Computed values

Formula & System & Method & Remark & Greatest depth of the Ar (below the host's highest atom, negative above it) [Å] & Closest approach of the projectile to any Mo atom [Å] & Closest approach of the projectile to any O atom [Å] & Greatest recoil energy of any of the slab's Mo atoms [eV] & Greatest recoil energy of any of the slab's O atoms [eV] \\
\hline
molybdenum (110) with 0.5 monolayer of adsorbed oxygen in threefold hollow sites, forming a (2×1) superstructure & one impact of a neutral 25 eV Ar atom, incident along the normal, aimed at a point 0.1 Å from the middle of the widest gap between the top atoms, on a line that passes 1.57 Å from Mo 0.1 Å below the top and 1.60 Å from Mo 0.1 Å below the top, slab at 0 K & r²SCAN molecular dynamics & one trajectory, not a mean & -0.12 & 1.81 & 2.66 & 4.79 & 0.37 \\